Task: estimate the PBEsol on HSE06 geometries result for the model's 3 Al atoms bonded to six O in the amorphous Al2O3 in a stack of Al2O3 on (0001) Al0.25Ga0.75N (remark: atoms' shifts narrowly missed their lab check; one small model of the interface; the glass has partly ordered; the frozen core made Al's shifts 12% off in test molecules; includes this model's interface dipole).
Answer: mean initial-state Al 2p binding-energy shift (relative to the mean line inside the Al0.25Ga0.75N) 0.33 eV, lowest initial-state Al 2p binding-energy shift (relative to the mean line inside the Al0.25Ga0.75N) 0.00 eV and highest initial-state Al 2p binding-energy shift (relative to the mean line inside the Al0.25Ga0.75N) 0.85 eV